Simulation summary

In₃Mg₃Ni₂Pd (P6̄2m, No. 189) / DFT-r2SCAN / average Bader volume of Mg: 6.0 Å3 / average Bader volume of Ni: 19.1 Å3 / average Bader volume of Pd: 27.8 Å3 / average Bader volume of In: 23.8 Å3
Mg₃PtZn (Pmmn, No. 59) / DFT-r2SCAN / average Bader volume of Mg: 7.1 Å3 / average Bader volume of Pt: 39.9 Å3 / average Bader volume of Zn: 31.0 Å3
ScRuPtZn (Pmmm) / DFT-r2SCAN / average Bader volume of Sc: 9.3 Å3 / average Bader volume of Ru: 18.5 Å3 / average Bader volume of Pt: 20.8 Å3 / average Bader volume of Zn: 11.8 Å3
Rh₃S₂Tl₂ (R3̄m, No. 166) / DFT-r2SCAN / average Bader volume of Rh: 16.3 Å3 / average Bader volume of Tl: 21.2 Å3 / average Bader volume of S: 20.1 Å3
EuINa₂O₆ (P2₁/c, No. 14) / DFT-r2SCAN / average Bader volume of Na: 8.4 Å3 / average Bader volume of Eu: 15.2 Å3 / average Bader volume of I: 8.3 Å3 / average Bader volume of O: 14.9 Å3
AgLa₄OSn (Cmcm, No. 63) / DFT-r2SCAN / average Bader volume of La: 26.1 Å3 / average Bader volume of Ag: 39.1 Å3 / average Bader volume of Sn: 45.7 Å3 / average Bader volume of O: 13.7 Å3
C₁₂H₁₄N₄O₂ (P2₁/c, No. 14) / r²SCAN+rVV10 / average Bader volume of C: 8.7 Å3 / average Bader volume of H: 5.9 Å3 / average Bader volume of O: 17.1 Å3 / average Bader volume of N: 12.9 Å3
Al₁₀La₂Ni (I4/mmm, No. 139) / DFT-r2SCAN / average Bader volume of La: 23.4 Å3 / average Bader volume of Ni: 27.2 Å3 / average Bader volume of Al: 17.5 Å3
Sc₆Se₃Te (P2₁/m, No. 11) / DFT-r2SCAN / average Bader volume of Sc: 16.0 Å3 / average Bader volume of Te: 36.5 Å3 / average Bader volume of Se: 30.4 Å3
Al₂Br₈InTl (R3̄, No. 148) / r²SCAN+rVV10 / average Bader volume of Tl: 34.7 Å3 / average Bader volume of In: 32.7 Å3 / average Bader volume of Al: 5.3 Å3 / average Bader volume of Br: 39.8 Å3
Sc2CoSb (P21/m) / DFT-r2SCAN / average Bader volume of Sc: 12.1 Å3 / average Bader volume of Co: 22.5 Å3 / average Bader volume of Sb: 32.7 Å3
Co₂O₅P (C2/c, No. 15) / r²SCAN+U / average Bader volume of Co: 8.5 Å3 / average Bader volume of P: 2.8 Å3 / average Bader volume of O: 13.3 Å3
Ag₄Cu₂Y₃ (C2/m, No. 12) / DFT-r2SCAN / average Bader volume of Y: 16.4 Å3 / average Bader volume of Cu: 19.7 Å3 / average Bader volume of Ag: 24.3 Å3
As₂Ta₅W (Immm, No. 71) / DFT-r2SCAN / average Bader volume of Ta: 16.0 Å3 / average Bader volume of W: 20.6 Å3 / average Bader volume of As: 20.4 Å3
MnP₂Rb₂S₆ (P2₁/c, No. 14) / r²SCAN+rVV10 / average Bader volume of Rb: 28.1 Å3 / average Bader volume of Mn: 12.0 Å3 / average Bader volume of P: 10.6 Å3 / average Bader volume of S: 31.4 Å3
Sc₄Se₃Zn (Cmmm, No. 65) / DFT-r2SCAN / average Bader volume of Zn: 28.5 Å3 / average Bader volume of Sc: 11.8 Å3 / average Bader volume of Se: 29.3 Å3